1. the gas-phase protolysis BH2CH3 + H2 → BH3 + CH4: transition-state theory with Eckart tunneling on r2SCAN-D4//ωB97X-D3(BJ) (remark: the same calculation in ωB97M-V missed its lab check on rates) base-10 logarithm of the limiting high-pressure rate constant k_∞ in cm³ molecule⁻¹ s⁻¹ at 100 °C -20.4, base-10 logarithm of the limiting high-pressure rate constant k_∞ in cm³ molecule⁻¹ s⁻¹ at 200 °C -18.8, base-10 logarithm of the limiting high-pressure rate constant k_∞ in cm³ molecule⁻¹ s⁻¹ at 300 °C -17.7, base-10 logarithm of the limiting high-pressure rate constant k_∞ in cm³ molecule⁻¹ s⁻¹ at 400 °C -17.0
2. the gas-phase protolysis SiH2I2 + HBr → SiHBrI2 + H2: transition-state theory with Eckart tunneling on PBE0-D3(BJ)//ωB97X-D3(BJ) (remark: the same calculation in ωB97M-V missed its lab check on rates) base-10 logarithm of the limiting high-pressure rate constant k_∞ in cm³ molecule⁻¹ s⁻¹ at 100 °C -31.7, base-10 logarithm of the limiting high-pressure rate constant k_∞ in cm³ molecule⁻¹ s⁻¹ at 200 °C -27.7, base-10 logarithm of the limiting high-pressure rate constant k_∞ in cm³ molecule⁻¹ s⁻¹ at 300 °C -25.1, base-10 logarithm of the limiting high-pressure rate constant k_∞ in cm³ molecule⁻¹ s⁻¹ at 400 °C -23.2
3. gas-phase oxidative addition Ru(acac)2(CO) + HI → RuH(acac)2I(CO), acac: acetylacetonate: transition-state theory with Eckart tunneling on PBE0-D3(BJ)//ωB97X-D3(BJ) (remark: the same calculation in ωB97M-V missed its lab check on rates; may be far slower at low pressure) base-10 logarithm of the limiting high-pressure rate constant k_∞ in cm³ molecule⁻¹ s⁻¹ at 100 °C -15.9, base-10 logarithm of the limiting high-pressure rate constant k_∞ in cm³ molecule⁻¹ s⁻¹ at 200 °C -15.5, base-10 logarithm of the limiting high-pressure rate constant k_∞ in cm³ molecule⁻¹ s⁻¹ at 300 °C -15.2, base-10 logarithm of the limiting high-pressure rate constant k_∞ in cm³ molecule⁻¹ s⁻¹ at 400 °C -14.9
4. gas-phase protolysis Hf(N(CH3)2)3Cp + CH3OH → Hf(N(CH3)2)3(CH3O) + CpH: transition-state theory with Eckart tunneling on PW6B95-D3(BJ)//ωB97X-D3(BJ) (remark: the same calculation in ωB97M-V missed its lab check on rates; part of the path wasn't followed, so the barrier may be higher) base-10 logarithm of the limiting high-pressure rate constant k_∞ in cm³ molecule⁻¹ s⁻¹ at 100 °C -23.1, base-10 logarithm of the limiting high-pressure rate constant k_∞ in cm³ molecule⁻¹ s⁻¹ at 200 °C -21.4, base-10 logarithm of the limiting high-pressure rate constant k_∞ in cm³ molecule⁻¹ s⁻¹ at 300 °C -20.3, base-10 logarithm of the limiting high-pressure rate constant k_∞ in cm³ molecule⁻¹ s⁻¹ at 400 °C -19.4
5. the gas-phase ligand exchange SnCl2 + SiH(CH3)3 → SnHCl + SiCl(CH3)3: transition-state theory with Eckart tunneling on r2SCAN-D4//ωB97X-D3(BJ) (remark: not checked against measurements) base-10 logarithm of the limiting high-pressure rate constant k_∞ in cm³ molecule⁻¹ s⁻¹ at 100 °C -22.6, base-10 logarithm of the limiting high-pressure rate constant k_∞ in cm³ molecule⁻¹ s⁻¹ at 200 °C -21.0, base-10 logarithm of the limiting high-pressure rate constant k_∞ in cm³ molecule⁻¹ s⁻¹ at 300 °C -19.9, base-10 logarithm of the limiting high-pressure rate constant k_∞ in cm³ molecule⁻¹ s⁻¹ at 400 °C -19.1
6. gas-phase reaction SiHCl(CH3)2 + HCl → SiHCl2CH3 + CH4: transition-state theory with Eckart tunneling on r2SCAN-D4//ωB97X-D3(BJ) (remark: the same calculation in ωB97M-V missed its lab check on rates) base-10 logarithm of the limiting high-pressure rate constant k_∞ in cm³ molecule⁻¹ s⁻¹ at 100 °C -32.8, base-10 logarithm of the limiting high-pressure rate constant k_∞ in cm³ molecule⁻¹ s⁻¹ at 200 °C -28.7, base-10 logarithm of the limiting high-pressure rate constant k_∞ in cm³ molecule⁻¹ s⁻¹ at 300 °C -26.0, base-10 logarithm of the limiting high-pressure rate constant k_∞ in cm³ molecule⁻¹ s⁻¹ at 400 °C -24.1
7. the gas-phase ligand exchange W(CH3)6 + Si2H6 → WH(CH3)5 + CH3SiH2SiH3: transition-state theory with Eckart tunneling on PW6B95-D3(BJ)//ωB97X-D3(BJ) (remark: not checked against measurements) base-10 logarithm of the limiting high-pressure rate constant k_∞ in cm³ molecule⁻¹ s⁻¹ at 100 °C -23.3, base-10 logarithm of the limiting high-pressure rate constant k_∞ in cm³ molecule⁻¹ s⁻¹ at 200 °C -21.7, base-10 logarithm of the limiting high-pressure rate constant k_∞ in cm³ molecule⁻¹ s⁻¹ at 300 °C -20.7, base-10 logarithm of the limiting high-pressure rate constant k_∞ in cm³ molecule⁻¹ s⁻¹ at 400 °C -20.0
8. gas-phase protolysis Rh(EtCp)(chd) + CH3OH → Rh(CH3O)(chd) + EtCpH, EtCpH: 1-ethylcyclopentadiene, chd: 1,3-cyclohexadiene: transition-state theory with Eckart tunneling on PW6B95-D3(BJ)//ωB97X-D3(BJ) (remark: the same calculation in ωB97M-V missed its lab check on rates) base-10 logarithm of the limiting high-pressure rate constant k_∞ in cm³ molecule⁻¹ s⁻¹ at 100 °C -34.0, base-10 logarithm of the limiting high-pressure rate constant k_∞ in cm³ molecule⁻¹ s⁻¹ at 200 °C -29.9, base-10 logarithm of the limiting high-pressure rate constant k_∞ in cm³ molecule⁻¹ s⁻¹ at 300 °C -27.2, base-10 logarithm of the limiting high-pressure rate constant k_∞ in cm³ molecule⁻¹ s⁻¹ at 400 °C -25.3
9. gas-phase reaction SiI3OCH3 + HI → SiI4 + CH3OH: transition-state theory with Eckart tunneling on PBE0-D3(BJ)//ωB97X-D3(BJ) (remark: the same calculation in ωB97M-V missed its lab check on rates) base-10 logarithm of the limiting high-pressure rate constant k_∞ in cm³ molecule⁻¹ s⁻¹ at 100 °C -26.9, base-10 logarithm of the limiting high-pressure rate constant k_∞ in cm³ molecule⁻¹ s⁻¹ at 200 °C -24.2, base-10 logarithm of the limiting high-pressure rate constant k_∞ in cm³ molecule⁻¹ s⁻¹ at 300 °C -22.5, base-10 logarithm of the limiting high-pressure rate constant k_∞ in cm³ molecule⁻¹ s⁻¹ at 400 °C -21.2
10. the gas-phase protolysis Si(CH3)(NH2)3 + NH3 → Si(NH2)4 + CH4: transition-state theory with Eckart tunneling on CCSD(T)//ωB97X-D3(BJ) (remark: the same calculation in ωB97M-V missed its lab check on rates) base-10 logarithm of the limiting high-pressure rate constant k_∞ in cm³ molecule⁻¹ s⁻¹ at 100 °C -40.1, base-10 logarithm of the limiting high-pressure rate constant k_∞ in cm³ molecule⁻¹ s⁻¹ at 200 °C -34.7, base-10 logarithm of the limiting high-pressure rate constant k_∞ in cm³ molecule⁻¹ s⁻¹ at 300 °C -31.1, base-10 logarithm of the limiting high-pressure rate constant k_∞ in cm³ molecule⁻¹ s⁻¹ at 400 °C -28.5
11. the gas-phase ligand exchange SiH2I2 + SiF4 → SiHFI2 + SiHF3: transition-state theory with Eckart tunneling on CCSD(T)//ωB97X-D3(BJ) (remark: not checked against measurements; its basis overbinds saddles with such heavy atoms, so the barrier is probably too low) base-10 logarithm of the limiting high-pressure rate constant k_∞ in cm³ molecule⁻¹ s⁻¹ at 100 °C -40.6, base-10 logarithm of the limiting high-pressure rate constant k_∞ in cm³ molecule⁻¹ s⁻¹ at 200 °C -35.1, base-10 logarithm of the limiting high-pressure rate constant k_∞ in cm³ molecule⁻¹ s⁻¹ at 300 °C -31.5, base-10 logarithm of the limiting high-pressure rate constant k_∞ in cm³ molecule⁻¹ s⁻¹ at 400 °C -28.9
12. gas-phase protolysis Ni(CH2CHCH2)Cp + (CH3)3CNH2 → Ni((CH3)3CNH)Cp + CH3CHCH2: transition-state theory with Eckart tunneling on PW6B95-D3(BJ)//ωB97X-D3(BJ) (remark: the same calculation in ωB97M-V missed its lab check on rates; needs a change of spin, so may be far slower) log10 of the high-pressure-limit rate constant (cm³ molecule⁻¹ s⁻¹) for the triplet pathway at 100 °C -26.8, log10 of the high-pressure-limit rate constant (cm³ molecule⁻¹ s⁻¹) for the triplet pathway at 200 °C -24.3, log10 of the high-pressure-limit rate constant (cm³ molecule⁻¹ s⁻¹) for the triplet pathway at 300 °C -22.7, log10 of the high-pressure-limit rate constant (cm³ molecule⁻¹ s⁻¹) for the triplet pathway at 400 °C -21.5
13. O + GeH4 → OH + GeH3 (abstraction, gas phase): transition-state theory with Eckart tunneling on PW6B95-D3(BJ)//ωB97X-D3(BJ) base-10 logarithm of the limiting high-pressure rate constant k_∞ in cm³ molecule⁻¹ s⁻¹ at 100 °C -9.6, base-10 logarithm of the limiting high-pressure rate constant k_∞ in cm³ molecule⁻¹ s⁻¹ at 200 °C -9.7, base-10 logarithm of the limiting high-pressure rate constant k_∞ in cm³ molecule⁻¹ s⁻¹ at 300 °C -9.8, base-10 logarithm of the limiting high-pressure rate constant k_∞ in cm³ molecule⁻¹ s⁻¹ at 400 °C -9.8
14. the gas-phase ligand exchange Hf(N(CH3)2)4 + SiH2I2 → Hf(N(CH3)2)3I + SiH2IN(CH3)2: transition-state theory with Eckart tunneling on PBE0-D3(BJ)//ωB97X-D3(BJ) (remark: not checked against measurements; overstated, as the saddle lies below the reactants) base-10 logarithm of the limiting high-pressure rate constant k_∞ in cm³ molecule⁻¹ s⁻¹ at 100 °C -14.3, base-10 logarithm of the limiting high-pressure rate constant k_∞ in cm³ molecule⁻¹ s⁻¹ at 200 °C -14.9, base-10 logarithm of the limiting high-pressure rate constant k_∞ in cm³ molecule⁻¹ s⁻¹ at 300 °C -15.3, base-10 logarithm of the limiting high-pressure rate constant k_∞ in cm³ molecule⁻¹ s⁻¹ at 400 °C -15.5
15. gas-phase silylation Rh(EtCp)(cod) + SiH4 → Rh(SiH3)(cod) + EtCpH, EtCpH: 1-ethylcyclopentadiene, cod: 1,5-cyclooctadiene: transition-state theory with Eckart tunneling on PW6B95-D3(BJ)//ωB97X-D3(BJ) (remark: not checked against measurements; part of the path wasn't followed, so the barrier may be higher; a lower saddle may exist) base-10 logarithm of the limiting high-pressure rate constant k_∞ in cm³ molecule⁻¹ s⁻¹ at 100 °C -32.5, base-10 logarithm of the limiting high-pressure rate constant k_∞ in cm³ molecule⁻¹ s⁻¹ at 200 °C -28.3, base-10 logarithm of the limiting high-pressure rate constant k_∞ in cm³ molecule⁻¹ s⁻¹ at 300 °C -25.6, base-10 logarithm of the limiting high-pressure rate constant k_∞ in cm³ molecule⁻¹ s⁻¹ at 400 °C -23.7
16. gas-phase protolysis TiCpCl3 + HCOOH → Ti(HCOO)Cl3 + CpH: transition-state theory with Eckart tunneling on PBE0-D3(BJ)//ωB97X-D3(BJ) (remark: the same calculation in ωB97M-V missed its lab check on rates) base-10 logarithm of the limiting high-pressure rate constant k_∞ in cm³ molecule⁻¹ s⁻¹ at 100 °C -31.6, base-10 logarithm of the limiting high-pressure rate constant k_∞ in cm³ molecule⁻¹ s⁻¹ at 200 °C -28.3, base-10 logarithm of the limiting high-pressure rate constant k_∞ in cm³ molecule⁻¹ s⁻¹ at 300 °C -26.1, base-10 logarithm of the limiting high-pressure rate constant k_∞ in cm³ molecule⁻¹ s⁻¹ at 400 °C -24.5
17. gas-phase ligand-exchange reaction WBr5 + SiH(CH3)3 → WHBr4 + SiBr(CH3)3: transition-state theory with Eckart tunneling on PBE0-D3(BJ)//ωB97X-D3(BJ) (remark: not checked against measurements; strong spin-orbit coupling is left out) base-10 logarithm of the limiting high-pressure rate constant k_∞ in cm³ molecule⁻¹ s⁻¹ at 100 °C -17.4, base-10 logarithm of the limiting high-pressure rate constant k_∞ in cm³ molecule⁻¹ s⁻¹ at 200 °C -17.1, base-10 logarithm of the limiting high-pressure rate constant k_∞ in cm³ molecule⁻¹ s⁻¹ at 300 °C -16.8, base-10 logarithm of the limiting high-pressure rate constant k_∞ in cm³ molecule⁻¹ s⁻¹ at 400 °C -16.6
18. gas-phase reaction SnCl4 + CH3CH2OH → Sn(CH3CH2O)Cl3 + HCl: transition-state theory with Eckart tunneling on r2SCAN-D4//ωB97X-D3(BJ) (remark: the same calculation in ωB97M-V missed its lab check on rates) base-10 logarithm of the limiting high-pressure rate constant k_∞ in cm³ molecule⁻¹ s⁻¹ at 100 °C -18.6, base-10 logarithm of the limiting high-pressure rate constant k_∞ in cm³ molecule⁻¹ s⁻¹ at 200 °C -17.7, base-10 logarithm of the limiting high-pressure rate constant k_∞ in cm³ molecule⁻¹ s⁻¹ at 300 °C -17.2, base-10 logarithm of the limiting high-pressure rate constant k_∞ in cm³ molecule⁻¹ s⁻¹ at 400 °C -16.7
19. AlH(CH3)2 + CH3C(O)OH → Al(CH3C(O)O)(CH3)2 + H2 (protonolysis, gas phase): transition-state theory with Eckart tunneling on r2SCAN-D4//ωB97X-D3(BJ) (remark: the same calculation in ωB97M-V missed its lab check on rates; in ωB97M-V at 300 °C it's limited by collisions, so only an upper bound; overstated, as the saddle lies below the reactants) base-10 logarithm of the limiting high-pressure rate constant k_∞ in cm³ molecule⁻¹ s⁻¹ at 100 °C -9.4, base-10 logarithm of the limiting high-pressure rate constant k_∞ in cm³ molecule⁻¹ s⁻¹ at 200 °C -9.3, base-10 logarithm of the limiting high-pressure rate constant k_∞ in cm³ molecule⁻¹ s⁻¹ at 300 °C -9.3, base-10 logarithm of the limiting high-pressure rate constant k_∞ in cm³ molecule⁻¹ s⁻¹ at 400 °C -9.3
20. the gas-phase protolysis ZrCl4 + (CH3)2NNH2 → Zr(CH3N(CH3)NH)Cl3 + HCl: transition-state theory with Eckart tunneling on ωB97M-V//ωB97X-D3(BJ) (remark: this method missed its lab check on rates) base-10 logarithm of the limiting high-pressure rate constant k_∞ in cm³ molecule⁻¹ s⁻¹ at 100 °C -16.2, base-10 logarithm of the limiting high-pressure rate constant k_∞ in cm³ molecule⁻¹ s⁻¹ at 200 °C -15.9, base-10 logarithm of the limiting high-pressure rate constant k_∞ in cm³ molecule⁻¹ s⁻¹ at 300 °C -15.7, base-10 logarithm of the limiting high-pressure rate constant k_∞ in cm³ molecule⁻¹ s⁻¹ at 400 °C -15.5
21. gas-phase addition Mo((CH3)3CN)2Cl2 + HCl → Mo((CH3)3CNH)((CH3)3CN)Cl3: transition-state theory with Eckart tunneling on ωB97M-V//ωB97X-D3(BJ) (remark: not checked against measurements; may be far slower at low pressure) base-10 logarithm of the limiting high-pressure rate constant k_∞ in cm³ molecule⁻¹ s⁻¹ at 100 °C -15.6, base-10 logarithm of the limiting high-pressure rate constant k_∞ in cm³ molecule⁻¹ s⁻¹ at 200 °C -15.2, base-10 logarithm of the limiting high-pressure rate constant k_∞ in cm³ molecule⁻¹ s⁻¹ at 300 °C -14.9, base-10 logarithm of the limiting high-pressure rate constant k_∞ in cm³ molecule⁻¹ s⁻¹ at 400 °C -14.7
22. gas-phase reaction WBr5 + H2O2 → W(OOH)Br4 + HBr: transition-state theory with Eckart tunneling on r2SCAN-D4//ωB97X-D3(BJ) (remark: the same calculation in ωB97M-V missed its lab check on rates; strong spin-orbit coupling is left out) base-10 logarithm of the limiting high-pressure rate constant k_∞ in cm³ molecule⁻¹ s⁻¹ at 100 °C -14.8, base-10 logarithm of the limiting high-pressure rate constant k_∞ in cm³ molecule⁻¹ s⁻¹ at 200 °C -14.8, base-10 logarithm of the limiting high-pressure rate constant k_∞ in cm³ molecule⁻¹ s⁻¹ at 300 °C -14.7, base-10 logarithm of the limiting high-pressure rate constant k_∞ in cm³ molecule⁻¹ s⁻¹ at 400 °C -14.6
23. gas-phase ligand-exchange reaction TaH3Br2 + SiH4 → TaH4Br + SiH3Br: transition-state theory with Eckart tunneling on ωB97M-V//ωB97X-D3(BJ) (remark: not checked against measurements) base-10 logarithm of the limiting high-pressure rate constant k_∞ in cm³ molecule⁻¹ s⁻¹ at 100 °C -25.0, base-10 logarithm of the limiting high-pressure rate constant k_∞ in cm³ molecule⁻¹ s⁻¹ at 200 °C -22.6, base-10 logarithm of the limiting high-pressure rate constant k_∞ in cm³ molecule⁻¹ s⁻¹ at 300 °C -21.1, base-10 logarithm of the limiting high-pressure rate constant k_∞ in cm³ molecule⁻¹ s⁻¹ at 400 °C -20.1
24. the gas-phase abstraction MoO2F2 + SiCl3 → MoO2F + SiCl3F: transition-state theory with Eckart tunneling on ωB97M-V//ωB97X-D3(BJ) (remark: not checked against measurements; overstated, as the saddle lies below the reactants) base-10 logarithm of the limiting high-pressure rate constant k_∞ in cm³ molecule⁻¹ s⁻¹ at 100 °C -15.8, base-10 logarithm of the limiting high-pressure rate constant k_∞ in cm³ molecule⁻¹ s⁻¹ at 200 °C -15.7, base-10 logarithm of the limiting high-pressure rate constant k_∞ in cm³ molecule⁻¹ s⁻¹ at 300 °C -15.6, base-10 logarithm of the limiting high-pressure rate constant k_∞ in cm³ molecule⁻¹ s⁻¹ at 400 °C -15.5
25. gas-phase reaction Al(CH3)F2 + HF → AlF3 + CH4: transition-state theory with Eckart tunneling on CCSD(T)//ωB97X-D3(BJ) (remark: the same calculation in ωB97M-V missed its lab check on rates; overstated, as the saddle lies below the reactants) base-10 logarithm of the limiting high-pressure rate constant k_∞ in cm³ molecule⁻¹ s⁻¹ at 100 °C -11.3, base-10 logarithm of the limiting high-pressure rate constant k_∞ in cm³ molecule⁻¹ s⁻¹ at 200 °C -11.6, base-10 logarithm of the limiting high-pressure rate constant k_∞ in cm³ molecule⁻¹ s⁻¹ at 300 °C -11.8, base-10 logarithm of the limiting high-pressure rate constant k_∞ in cm³ molecule⁻¹ s⁻¹ at 400 °C -12.0
26. gas-phase reaction MoH2Cp2 + Si(NH2)(OSiH3)3 → MoH(NHSi(OSiH3)3)Cp2 + H2, second reactant: a molecular model of an amino group on oxide; surface modeled: silicon oxynitride: transition-state theory with Eckart tunneling on ωB97M-V//ωB97X-D3(BJ) (remark: not checked against measurements) base-10 logarithm of the limiting high-pressure rate constant k_∞ in cm³ molecule⁻¹ s⁻¹ at 100 °C -49.8, base-10 logarithm of the limiting high-pressure rate constant k_∞ in cm³ molecule⁻¹ s⁻¹ at 200 °C -43.0, base-10 logarithm of the limiting high-pressure rate constant k_∞ in cm³ molecule⁻¹ s⁻¹ at 300 °C -38.5, base-10 logarithm of the limiting high-pressure rate constant k_∞ in cm³ molecule⁻¹ s⁻¹ at 400 °C -35.3
27. the gas-phase silylation Rh(Me-amd)(CO)2 + Si2H6 → Rh(SiH3)(CO)2 + SiH3N(C(CH3)(NCH3))(CH3), Me-amd: N,N'-dimethylacetamidinate: transition-state theory with Eckart tunneling on r2SCAN-D4//ωB97X-D3(BJ) (remark: not checked against measurements; another path may be far faster) base-10 logarithm of the limiting high-pressure rate constant k_∞ in cm³ molecule⁻¹ s⁻¹ at 100 °C -20.8, base-10 logarithm of the limiting high-pressure rate constant k_∞ in cm³ molecule⁻¹ s⁻¹ at 200 °C -19.6, base-10 logarithm of the limiting high-pressure rate constant k_∞ in cm³ molecule⁻¹ s⁻¹ at 300 °C -18.7, base-10 logarithm of the limiting high-pressure rate constant k_∞ in cm³ molecule⁻¹ s⁻¹ at 400 °C -18.1
28. the gas-phase protolysis SiH(N(CH3)2)3 + HCl → SiHCl(N(CH3)2)2 + HN(CH3)2: transition-state theory with Eckart tunneling on PW6B95-D3(BJ)//ωB97X-D3(BJ) (remark: the same calculation in ωB97M-V missed its lab check on rates; overstated, as the saddle lies below the reactants) base-10 logarithm of the limiting high-pressure rate constant k_∞ in cm³ molecule⁻¹ s⁻¹ at 100 °C -14.8, base-10 logarithm of the limiting high-pressure rate constant k_∞ in cm³ molecule⁻¹ s⁻¹ at 200 °C -14.6, base-10 logarithm of the limiting high-pressure rate constant k_∞ in cm³ molecule⁻¹ s⁻¹ at 300 °C -14.5, base-10 logarithm of the limiting high-pressure rate constant k_∞ in cm³ molecule⁻¹ s⁻¹ at 400 °C -14.4
29. abstraction reaction Al(CH3)2Cl + NH2 → Al(CH2)(CH3)Cl + NH3 in the gas phase: transition-state theory with Eckart tunneling on PBE0-D3(BJ)//ωB97X-D3(BJ) (remark: overstated, as the saddle lies below the reactants) base-10 logarithm of the limiting high-pressure rate constant k_∞ in cm³ molecule⁻¹ s⁻¹ at 100 °C -9.2, base-10 logarithm of the limiting high-pressure rate constant k_∞ in cm³ molecule⁻¹ s⁻¹ at 200 °C -9.4, base-10 logarithm of the limiting high-pressure rate constant k_∞ in cm³ molecule⁻¹ s⁻¹ at 300 °C -9.7, base-10 logarithm of the limiting high-pressure rate constant k_∞ in cm³ molecule⁻¹ s⁻¹ at 400 °C -10.1
30. the gas-phase abstraction MoCl4 + GeH3 → MoCl3 + GeH3Cl: transition-state theory with Eckart tunneling on PBE0-D3(BJ)//ωB97X-D3(BJ) (remark: not checked against measurements; overstated, as the saddle lies below the reactants) base-10 logarithm of the limiting high-pressure rate constant k_∞ in cm³ molecule⁻¹ s⁻¹ at 100 °C -10.7, base-10 logarithm of the limiting high-pressure rate constant k_∞ in cm³ molecule⁻¹ s⁻¹ at 200 °C -11.4, base-10 logarithm of the limiting high-pressure rate constant k_∞ in cm³ molecule⁻¹ s⁻¹ at 300 °C -11.8, base-10 logarithm of the limiting high-pressure rate constant k_∞ in cm³ molecule⁻¹ s⁻¹ at 400 °C -12.1
31. the gas-phase reaction Hf(MeCp)2(CH3)2 + Si(OH)(CH3)(OSiH3)2 → Hf(OSi(CH3)(OSiH3)2)(MeCp)2(CH3) + CH4, second reactant: a molecular model of a silanol beside a methyl; surface modeled: a low-k organosilicate: transition-state theory with Eckart tunneling on ωB97M-V//ωB97X-D3(BJ) (remark: not checked against measurements; overstated, as the saddle lies below the reactants) base-10 logarithm of the limiting high-pressure rate constant k_∞ in cm³ molecule⁻¹ s⁻¹ at 100 °C -18.8, base-10 logarithm of the limiting high-pressure rate constant k_∞ in cm³ molecule⁻¹ s⁻¹ at 200 °C -18.8, base-10 logarithm of the limiting high-pressure rate constant k_∞ in cm³ molecule⁻¹ s⁻¹ at 300 °C -18.7, base-10 logarithm of the limiting high-pressure rate constant k_∞ in cm³ molecule⁻¹ s⁻¹ at 400 °C -18.7